| Formula | Space group | Functional | Volume [Å^3/atom] |
|---|---|---|---|
| orthorhombic MoWSeTe3 | Pmm2, No. 25 | rev-vdW-DF2 | 24.2 |